Computed values

HSE03 run on BaSr8Ca4 (I4/m), (100) surface, 14.8 Å film finished: DOS within ~0.2 eV of E_F = 1.216 states/eV per atom
MACE-MPA-0 (machine-learned potential) run on Nb4InC2Bi (P-6m2), (11-20) surface, 6.5 Å film finished: specific surface energy = 1.7 J m⁻²
DFT (PBEsol) run on HgTl, (110) film, about 11 Å thick, with Li for the outermost Hg (remark: doubtful) finished: DOS within ~0.2 eV of E_F = 0.415 states/eV per atom
DFT (PBEsol) run on La5Ag2Zn (I4/mcm) finished: DOS within ~0.4 eV of E_F = 1.136 states/eV per atom
DFT (r2SCAN) run on SnGe15 (Amm2), neutral V_{Ge} center (site 8 of 11), 32-atom cell finished: calculated E_LUMO − E_HOMO = 0.000 eV
HSE12s run on MoTlOCl4 (C2) finished: largest atomic spin magnetic moment = 0.507 μ_B
optB88-vdW run on Ti3Co2Au3 (P-62m) finished: DOS within ~0.4 eV of E_F = 0.742 states/eV per atom
DFT (PBEsol) run on Mg2IrZn2 (C2/c), (001) surface, 13.2 Å film finished: calculated energy gap = 0.0 eV
DFT (PBEsol) run on Ag2HgGeSTe3 (Cm) finished: volume = 29 Å^3/atom
AM05 run on Ni2AuCuSn4 (P-3m1), (10-10) surface, 7.0 Å film finished: E_vac − E_F = 4.0 eV
rVV10 run on ZnIn2Se4 (P3m1), freestanding sheet, 1 layer (remark: doubtful) finished: E_vac − E_F = 6.4 eV
vdW-DF-cx run on wolframite-type NiWO4, H_{O} center (next to 1 Ni and 2 W), 12.5% H (remark: not the ground state) finished: total magnetization of the cell = 3 μ_B, largest atomic spin magnetic moment = 1.351 μ_B
r2SCAN+SOC run on Ti4C2AsP (P-6m2) finished: DOS within ~0.2 eV of E_F = 0.617 states/eV per atom
DFT (r2SCAN) run on Mn4Co4SiGe3 (Pm) finished: volume = 13 Å^3/atom
optPBE-vdW run on Pt4CuGa (C2/m) (remark: doubtful: it includes the strain energy of another functional's geometry) finished: formation enthalpy = -0.3 eV atom⁻¹
DFT (PBEsol) run on BaCuBiTe3 (P2_1/m), (010) surface, 13.2 Å film finished: calculated energy gap = 0.8 eV
r2SCAN-L run on Pd3AuTe8 (C2/m), As substituting for Au, 1 in 4 finished: DOS within ~0.4 eV of E_F = 0.498 states/eV per atom
DFT (r2SCAN) run on BaAu8Zn4 (C2/m), Ag_{Au} center (14-fold site), 1 in 16 finished: lattice parameter a = 10.82 Å, b = 9.349 Å, unit-cell parameter c = 5.412 Å, average distance from the dopant site to its 14 nearest neighbors = 3.062 Å, relative variation of the volume per atom = 0.037 %
DFT (PBEsol) run on Y5Hf3As8 (R-3m), Sb substituting for As (next to 3 Hf and 3 Y), 1 in 16 finished: substitution energy E_sub = 1.1 eV
GW (G0W0 from r2SCAN) run on Y6RuI10 (P-1) (remark: doubtful) finished: calculated largest spacing between adjacent energy levels near the Fermi level = 1.140 eV
MACE-MPA-0 (machine-learned potential) run on Sc2GeTe (P6_3/mmc) finished: lowest zone-centre optic mode frequency (negative when imaginary) = 74.95 cm^-1
MS-B86bl run on Mg2Pb5S5Se2 (Cm), neutral Se_{S} center (site 4 of 5), 42-atom cell, from the pure elements (remark: doubtful: it includes the strain energy of another functional's geometry) finished: formation energy E_f = 0.0 eV
r2SCAN+D3(BJ) run on SnNbVS6 (P3m1) finished: formation enthalpy = -0.9 eV atom⁻¹
hybrid DFT (HSE06) run on Ga4AlSb5 (I-4m2), neutral Sb_{Al} center, 50-atom cell finished: calculated largest spacing between adjacent energy levels near the Fermi level = 0.611 eV, calculated E_LUMO − E_HOMO = 0.187 eV; vs lab value: Al0.2Ga0.8Sb (alloy, F-43m): band gap = 0.94 eV (300 K, cast ingot, p-type 8.6e17 to 2.8e18 cm-3, optical)
HSE12 run on Y3RhIn2Al3 (P-62m), (10-10) surface, 18.5 Å film finished: calculated energy gap = 0.0 eV
hybrid DFT (HSE06) run on Sr2ZnNAs (P2_1/m) finished: calculated lowest direct band-gap energy E_dir = 1.538 eV
DFT (PBEsol) run on LaTa2N4 (Cmcm), neutral V_{Ta} center, 42-atom cell finished: DOS within ~0.4 eV of E_F = 0.057 states/eV per atom
SevenNet-l3i5 (machine-learned potential) run on β-Si3N4 (P63/m), Ag substituting for Si, 1 in 18 finished: substitution energy E_sub = 8.8 eV
SevenNet-0 (machine-learned potential) run on AgCuF3 (Pnma), (001) surface, 5.5 Å film finished: specific surface energy = 0.2 J m⁻²
DFT-LDA run on NiO2 (P6_3mc), freestanding sheet, 3 layers finished: ionization potential = 8.2 eV
DFT (r2SCAN) run on V2AuS4 (Imm2), neutral v_{Au} center, 35-atom cell finished: DOS within ~0.4 eV of E_F = 0.598 states/eV per atom
DFT-LDA run on RuIr3 (P6_3/mmc), (10-11) surface, 9.6 Å film (remark: doubtful: it includes the strain energy of another functional's geometry) finished: specific surface energy = 3.3 J m⁻²